NbSn2 in I4/mcm, (101) surface, 10.8 Å film | DFT (r2SCAN) | surface formation energy: 1.00 J m-2
Sc3O in R-3c, rhombohedral | hybrid DFT (HSE06) (remark: doubtful: it includes the strain energy of another functional's geometry) | formation enthalpy: -1.50 eV/atom
SnHgS in P3m1, trigonal, (11-20) slab, film thickness 3.9 Å | HSE12 | IP: 5.56 eV
CN5H4Cl in Cc, monoclinic, tellurium incorporated on the chlorine sublattice, 1 out of 4 | hybrid DFT (HSE06) (remark: doubtful: it relaxed to a cell whose proportions differ from the given one's by over 8%) | substitutional energy: 3.25 eV
Fe3V2Ta in P4/mmm, tetragonal | r2SCAN+rVV10 | volume: 12.2 A^3/atom
FeW2B2 in P4/mbm, tetragonal, carbon incorporated on the boron sublattice, 1 out of 12 | DFT-PBEsol | N(E) within ~0.4 eV of EF: 0.536 states/eV per atom | electron spin polarization in an energy window around EF: -32.46 % | cell spin magnetic moment: 9.171 Bohr magnetons | maximum spin magnetic moment on a single atom: 1.462 Bohr magnetons
BaRh2In in R-3m, (11-20) surface, 11.5 Å film | DFT (r2SCAN) | workfunction: 3.26 eV
Ga2Y2Mg in P4/mbm, tetragonal, (100) slab, film thickness 14.6 Å | vdW-DF3-opt2 (remark: doubtful: it includes the strain energy of another functional's geometry) | surface formation energy: 1.46 J m-2
CuScOS in R-3m, rhombohedral, (11-20) slab, film thickness 3.6 Å | hybrid DFT (HSE06) | calculated smallest direct gap: 2.472 eV
SnHfS4 in P-3m1, trigonal, neutral missing hafnium atom, 36-atom simulation cell, with respect to the elemental phases | HSE06+D3(BJ) (remark: doubtful: it includes the strain energy of another functional's geometry) | energy of formation: 7.86 eV
Ag2GeSTe2 in Cmc2_1, orthorhombic | DFT-PBEsol | incompressibility: 51 GPa
Pt7ZrGe2 in Fmmm, orthorhombic, iron incorporated on the platinum sublattice (10-fold site), 1 out of 21 | DFT (r2SCAN) | substitutional energy: 1.15 eV
WRuO5 in Pmma, orthorhombic | revTPSS | N(E) within ~0.4 eV of EF: 0.195 states/eV per atom
WIrCo2 in Ama2 | hybrid DFT (HSE06) | N(E) within ~0.4 eV of EF: 0.361 states/eV per atom | electron spin polarization in an energy window around EF: 20.26 % | maximum spin magnetic moment on a single atom: 1.647 Bohr magnetons
Fe6ScGe6 in P6/mmm, hexagonal, (10-11) slab, film thickness 3.8 Å | DFT (r2SCAN) (remark: not the ground state) | calculated band gap: 0.00 eV
Ag2RhMg3 in P4/mmm, tetragonal, gold incorporated on the magnesium sublattice (13-fold site), 1 out of 12 | vdW-DF3-opt1 | N(E) within ~0.4 eV of EF: 0.328 states/eV per atom